* Mn2B (Fddd), (010) facet, 7.1 Å thick film: DFT (r2SCAN) (remark: doubtful: the cells may be in different spin or electronic states, so their differences needn't come from the stated change) surface energy per unit area 3.73 J m⁻²